Compound & Symmetry & Method & Remark & Calculated energy gap [eV] \\
\hline
Sr$_3$(BO$_3$)$_2$ & No. 58 & hybrid DFT (HSE06) & - & 5.30 \\
HgCdAsBr & Pmma & hybrid DFT (HSE06) & - & 2.01 \\
La$_4$Sn$_5$Si$_2$ & No. 10 & hybrid DFT (HSE06) & - & 0.00 \\
AlPS$_4$ & No. 2 & hybrid DFT (HSE06) & - & 3.42 \\
Ca2FeNb2O8 & C2/c & hybrid DFT (HSE06) & - & 2.84 \\
Sr$_8$IrAg$_2$ & No. 12 & r²SCAN+rVV10 & - & 0.00 \\
Fe2IrCl8 & Cm & hybrid DFT (HSE06) & - & 1.42 \\
Na$_2$MnSnI$_6$ & No. 146 & hybrid DFT (HSE06) & - & 2.93 \\
lepidocrocite (FeO(OH)) & No. 36 & hybrid DFT (HSE06) & - & 3.26 \\
Ag$_2$ZnPdF$_6$ & No. 14 & DFT (r2SCAN) & - & 1.54 \\
FrPaCl$_6$ & No. 166 & hybrid DFT (HSE06) & - & 4.18 \\
CsPbYI6 & P312 & hybrid DFT (HSE06) & - & 3.97 \\
hR24-WB$_3$ & - & DFT (r2SCAN) & - & 0.00 \\
Nd6PuO12 & R-3 & hybrid DFT (HSE06) & 4f levels left out & 2.71 \\
ordered Ag$_2$Te$_{0.5}$S$_{2.5}$ & No. 87 & hybrid DFT (HSE06) & - & 0.00 \\
(NH$_4$)$_2$TeBr$_6$ & No. 225 & hybrid DFT (HSE06) & - & 2.33 \\
NaYZnSe$_3$ & No. 11 & hybrid DFT (HSE06) & - & 2.82 \\
MnScGaS$_4$ & No. 62 & DFT (r2SCAN) & - & 1.26 \\
La$_2$CuScTe$_5$ & No. 36 & hybrid DFT (HSE06) & - & 0.67 \\
Ba$_4$Zr$_3$TiO$_{12}$ & No. 107 & GW (G0W0 from r²SCAN) & - & 4.53 \\
Ni$_6$Ga$_2$N & No. 123 & DFT (r2SCAN) & - & 0.00 \\
Nb$_3$P$_6$TeO$_{24}$ & No. 146 & hybrid DFT (HSE06) & - & 1.12 \\
SrY$_2$F$_8$ & No. 5 & hybrid DFT (HSE06) & - & 8.94 \\
Ba3Mg2Bi4 & C2/m & hybrid DFT (HSE06) & - & 0.00 \\
ScRuRhSi & F-43m & hybrid DFT (HSE06) & - & 0.00 \\
Ca4As2Se & Fd-3m & hybrid DFT (HSE06) & - & 1.72 \\
Sr$_8$Ag$_2$Ga & No. 8 & DFT (r2SCAN) & - & 0.00 \\
AgBi(CO$_3$)$_2$ & No. 15 & DFT (r2SCAN) & - & 3.32 \\
Pu$_3$MgAu$_4$ & No. 47 & DFT (r2SCAN) & - & 0.00 \\
CaCuMgF$_6$ & No. 163 & hybrid DFT (HSE06) & - & 4.45 \\
Fr2RuCl6 & Fm-3m & hybrid DFT (HSE06) & - & 1.82 \\
ScVN$_2$ & No. 166 & hybrid DFT (HSE06) & - & 1.04 \\